Simulation summary

monoclinic Y5ScNi2Zn4 in C2/m was studied in r2SCAN, where its density of electronic states g(E) within roughly 0.4 eV on either side of the Fermi level equals 0.637 states/eV per atom, its shear modulus (VRH average) equals 38.10 GPa, its E_VRH equals 97.53 GPa, its ν_VRH equals 0.280, its polycrystalline longitudinal elastic wave velocity v_l equals 4.635 km/s and its polycrystalline transverse sound velocity equals 2.563 km/s.
An aluminum substitutional on iron in trigonal Fe2N in P-31m (5.56% Al) was studied in PBEsol, where its density of electronic states g(E) within roughly 0.4 eV on either side of the Fermi level equals 1.016 states/eV per atom, its spin polarization near E_F equals -36.64 %, its total spin magnetic moment of the cell equals 19.53 Bohr magnetons and its largest local magnetic moment (spin contribution) equals 1.665 Bohr magnetons.
A neutral titanium antisite on the niobium site in trigonal TiNbCSn in P-3m1 (32-atom cell) was studied in PBEsol, where its density of electronic states g(E) within roughly 0.4 eV on either side of the Fermi level equals 0.501 states/eV per atom.
tetragonal Ca2PdPtIn12 in I4/mmm was studied in PBEsol, where its density of electronic states g(E) within roughly 0.4 eV on either side of the Fermi level equals 0.333 states/eV per atom and its mixing energy relative to CaPdIn6 and CaPtIn6 in the P4/mmm structure equals 0.832 meV/atom.
A neutral N vacancy in Hf4ZnN2S in P-6m2 (32-atom cell) was studied in r²SCAN+D3(BJ)-ATM, where its density of electronic states g(E) within roughly 0.4 eV on either side of the Fermi level equals 0.393 states/eV per atom.
Within r²SCAN+SOC, a gallium substitutional on aluminum in rhombohedral Ti3Mo3PtAl in R3 (1 in 4) is found to have a density of electronic states g(E) within roughly 0.4 eV on either side of the Fermi level of 0.867 states/eV per atom.
Within GAM, tetragonal Mg2Ga9Al in P4/mmm is found to have a density of electronic states g(E) within roughly 0.4 eV on either side of the Fermi level of 0.385 states/eV per atom.
BaPtSnGe2 in I4mm was studied in r2SCAN, where its density of electronic states g(E) within roughly 0.4 eV on either side of the Fermi level equals 0.348 states/eV per atom.
A nickel substitutional on ruthenium in tetragonal Ca2RuIr3Si4 in P-4m2 (1 in 4) was studied in HISS, where its density of electronic states g(E) within roughly 0.4 eV on either side of the Fermi level equals 0.322 states/eV per atom.
A nickel substitutional on palladium in rhombohedral Pd3Se8 in R-3 (1 in 9) was studied in HSE03, where its density of electronic states g(E) within roughly 0.4 eV on either side of the Fermi level equals 0.483 states/eV per atom.
A neutral carbon self-interstitial in rhombohedral Ti4CrCN4 in R3m (40-atom cell) was studied in r²SCAN+rVV10, where its density of electronic states g(E) within roughly 0.4 eV on either side of the Fermi level equals 0.334 states/eV per atom, its spin polarization near E_F equals -6.07 % and its largest local magnetic moment (spin contribution) equals 2.421 Bohr magnetons.
A neutral yttrium antisite on the bismuth site (site 2 of 4) in tetragonal Y4Rh3Bi8 in P-4m2 (30-atom cell) was studied in r²SCAN+SOC (remark: doubtful), where its density of electronic states g(E) within roughly 0.4 eV on either side of the Fermi level equals 0.648 states/eV per atom.
Within r²SCAN+SOC, a lead substitutional on silicon (site 4 of 4) in monoclinic La2NiCuSi4 in C2 (1 in 16) is found to have a density of electronic states g(E) within roughly 0.4 eV on either side of the Fermi level of 0.317 states/eV per atom.
A silver substitutional on ruthenium in cubic TaMn4Ru in F-43m (1 in 4) was studied in MS-PBEl (remark: doubtful: the average over energy may be far from the value at the Fermi level itself, and can even change the other way), where its density of electronic states g(E) within roughly 0.4 eV on either side of the Fermi level equals 1.161 states/eV per atom.
Within SOGGA, a neutral tantalum monovacancy (next to 7 Pt, 1 Rh and 4 Ta) in orthorhombic Ta6RhPt5 in Immm (36-atom cell) is found to have a density of electronic states g(E) within roughly 0.4 eV on either side of the Fermi level of 0.656 states/eV per atom.
Within PBEsol, a neutral magnesium antisite on the bismuth site in hexagonal Mg6AuBi2 in P-62m (27-atom cell) is found to have a density of electronic states g(E) within roughly 0.4 eV on either side of the Fermi level of 0.310 states/eV per atom.